crystal  space group  case  method  result  observed
Nb3LaSr3O12  R3, No. 146  gap: G0W0, wavelength: 365, pitch: 164, height: 292  r²SCAN with the gap of G₀W₀@r²SCAN, with independent particles  film n at 365 nm 2.19; optical constant k of the film at 365 nm 0.00  -
Ag2HgSnSe2S2  C2  wavelength: 248  HSE06 with independent particles  HSE06 absorption coefficient at 248 nm 52.54 per μm; electronic dielectric constant ε_∞ (HSE06, IPA) 6.97  -
Ti2Si  I4/mcm, No. 140  -  phonons alone in r²SCAN, at 300 K  electron mean free path λ at room temperature (r2SCAN, with any SOC correction) 8.9 nm; phonon-limited electrical resistivity at room temperature 25.65 μΩ·cm  -
InGeCl3  R3c, No. 161  -  DFT-r2SCAN  magnetization M 0.00 μB/atom  -
KAlTiO4  P31c  gap: own  r²SCAN, with independent particles  highest principal refractive index n_max (λ → ∞) 1.73; single-oscillator energy E_0 8.8 eV  -
Hf7CeO16  P1, No. 1  -  r²SCAN+rVV10  formation energy -3.81 eV/atom  -
Dy2O5C  Cmcm, No. 63  -  DFT-r2SCAN  formation energy -3.09 eV/atom  -
Ag2S  Cmcm  -  DFT-HSE06  formation energy -0.15 eV/atom  Ag2S (α): formation enthalpy = -33 kJ/mol (298.15 K)
stannite-type GaZn2CuSe4  -  -  Boltzmann equation in the hybrid HSE06  max/min LTC anisotropy at room temperature (DFT-HSE06 + BTE) 1.13; lowest directional lattice thermal conductivity at room temperature from the Boltzmann transport equation with HSE06 8.12 W m-1 K-1; mean relative phonon linewidth at room temperature (BTE, HSE06) 1.42 %; mean phonon thermal conductivity at room temperature from Boltzmann transport with the HSE06 hybrid functional 8.48 W m-1 K-1; directionally averaged HSE06 κ_L at room temperature with 20 nm grains 2.04 W m-1 K-1  -
ZnAgBa  P63/mmc, No. 194  -  DFT-r2SCAN  magnetization M 0.00 μB/atom  -
LiNiC3O6  P-31m  -  r²SCAN+U  magnetization M 0.00 μB/atom  -
GaZn2O2N  Cmc21, No. 36  -  HSE06+D3  formation energy -1.24 eV/atom  -
Y3Ge4  Cmcm  -  r²SCAN+rVV10  crystal density 6.03 g cm⁻³; energy relative to competing phases -1 meV per atom; crystal binding energy relative to isolated atoms 5.09 eV/atom; electronic density of states at the Fermi level N(E_F) 0.28 per eV per atom  -
Sc2Ru12P7  P-6  -  DFT-r2SCAN  crystal density 8.69 g cm⁻³; energy relative to competing phases -27 meV per atom; crystal binding energy relative to isolated atoms 5.89 eV/atom; electronic density of states at the Fermi level N(E_F) 0.48 per eV per atom  -
ordered CdSnAs0.5P1.5  C2, No. 5  -  strained cells' stresses (r²SCAN)  longitudinal modulus used as AMSET input 102 GPa  -
Y2SiSe  I41/amd  -  DFT-r2SCAN  crystal density 4.79 g cm⁻³; energy relative to competing phases 12 meV per atom; crystal binding energy relative to isolated atoms 5.39 eV/atom; electronic density of states at the Fermi level N(E_F) 0.13 per eV per atom  -
AcHg2O  P4/nmm  -  DFT-r2SCAN  formation energy -1.72 eV/atom  -
polar orthorhombic zirconium oxide  -  -  DFT-r2SCAN  magnetization M 0.00 μB/atom  -
Bi2Ag2Sr  P4/nmm, No. 129  (1 0 2) slab  DFT-PBEsol  vacuum work function 3.76 eV  -
SnNaS2  R-3m, No. 166  -  r²SCAN+rVV10  formation energy -0.83 eV/atom  -
SnCdGd  P-62m, No. 189  -  DFT-r2SCAN  magnetization M 2.59 μB/atom  -
WCo2B4  Immm  -  anisotropic Eliashberg theory in r²SCAN  T_c (anisotropic Eliashberg, r2SCAN) 0.0 K  -
Sn3Hf5O  P63/mcm, No. 193  -  DFT-r2SCAN  formation energy -0.93 eV/atom  -
SnScTh  P63/mmc, No. 194  -  DFT-r2SCAN  crystal density 8.40 g cm⁻³; energy relative to competing phases 9 meV per atom; crystal binding energy relative to isolated atoms 4.98 eV/atom; electronic density of states at the Fermi level N(E_F) 1.02 per eV per atom  -
LuLiTe2  P3m1, No. 156  temperature: 300  DFT-HSE06  highest principal lattice thermal conductivity at room temperature from the Peierls–Boltzmann equation with the HSE06 hybrid functional 4.79 W m-1 K-1; isotopically pure mean κ_L at room temperature (HSE06, BTE) 4.17 W m-1 K-1; 4-phonon scattering normalised by total scattering for heat-transporting modes at room temperature (phonon Boltzmann equation, HSE06 hybrid DFT) 11.7 %; phonon mean free path at which the normalized cumulative κ_L reaches 0.5 (BTE with HSE06, T = 300 K) 57.8 nm; phonon thermal conductivity along a at room temperature from the BTE with HSE06 force constants 4.79 W m-1 K-1; κ_lat along the b axis at room temperature from the phonon Boltzmann equation in HSE06 4.79 W m-1 K-1  -
ReIr3  P63/mmc  (30-31) surface  DFT-r2SCAN  vacuum work function 5.34 eV  -
ZrAg2Cs2Se4  C222, No. 21  -  r²SCAN+rVV10  formation energy -1.16 eV/atom  -
ordered SrZr0.25Ti0.75O3  I4mm, No. 107  -  DFT-HSE06  formation energy -3.29 eV/atom  -
AlScMgO4  R3m, No. 160  -  DFT-r2SCAN  crystal density 3.54 g cm⁻³; energy relative to competing phases 54 meV per atom; crystal binding energy relative to isolated atoms 6.33 eV/atom  -
CuBSeS  Cc  -  DFT-r2SCAN  attenuation length at a wavelength of 30.4 nm from time-dependent DFT 56.7 nm; attenuation length at a wavelength of 58.4 nm from time-dependent DFT 12.2 nm; TDDFT reflectance at 30.4 nm 0.40 %; TDDFT reflectance at 58.4 nm 15.7 %  -
Bi5S7  C2/m, No. 12  -  r²SCAN, for the best-conducting or the mean polarisation  energy of the first plasmon for the polarisation of highest conductivity or averaged over polarisations 1.29 eV  -
ilmenite-type calcium metastannate  -  -  r²SCAN with independent particles and HSE06's gap, at long wavelengths  static birefringence Δn (IPA) 0.038; static refractive index in the independent-particle approximation 1.84  -